| crystal | symmetry | method | refractive index at 589 nm in a direction 40° from the a axis | refractive index at 589 nm in a direction 38° from the b axis | n (λ = 589 nm, E at 26° to c) |
|---|---|---|---|---|---|
| Na$_2$CeCuCl$_8$ | #2 | r²SCAN+rVV10 shifted to the HSE06 gap | 1.85 | 2.03 | 2.11 |